{"formula": "AlHfO₆Sr₂", "sg": "Fm3̄m", "case": "Ca incorporated on the Sr sublattice, 1/8 substitution", "xc": "r2SCAN meta-GGA", "lattice parameter a [Å]": 7.891, "average nearest-neighbor distance at the 12-coordinate dopant site [Å]": 2.770, "volume change per atom [%]": -0.536}
{"formula": "Ga₂LaRh₃", "sg": "P6/mmm", "case": "Hg incorporated on the Ga sublattice, 16.7% Hg doping", "xc": "r2SCAN meta-GGA", "lattice parameter a [Å]": 5.662, "lattice parameter c [Å]": 3.873, "average nearest-neighbor distance at the 6-coordinate dopant site [Å]": 2.687, "volume change per atom [%]": 2.508}